First-principles data

non-crystalline Ge–Te–Se (25 at.% Ge, 20 at.% Te and 55 at.% Se); r2SCAN+rVV10 (remark: a learned potential made the glass; this method failed its lab check; its conductivities tend to be low); Allen-Feldman thermal conductivity at 300 K 0.130 W/(m·K); thermal diffusivity at 300 K 0.108 mm²/s
non-crystalline Ge–Te–S (8 at.% Ge, 27 at.% Te and 65 at.% S); r2SCAN+rVV10 (remark: a learned potential made the glass; this method failed its lab check; its conductivities tend to be low); Allen-Feldman thermal conductivity at 300 K 0.139 W/(m·K); thermal diffusivity at 300 K 0.109 mm²/s
non-crystalline B0.67Ca0.33Ox; r2SCAN+rVV10 (remark: a learned potential made the glass; this method failed its lab check; its conductivities tend to be low); Allen-Feldman thermal conductivity at 300 K 0.739 W/(m·K); thermal diffusivity at 300 K 0.350 mm²/s
amorphous Al51Hf49 oxide; r2SCAN+rVV10 (remark: a learned potential made the glass; this method failed its lab check; its conductivities tend to be low); Allen-Feldman thermal conductivity at 300 K 0.889 W/(m·K); thermal diffusivity at 300 K 0.352 mm²/s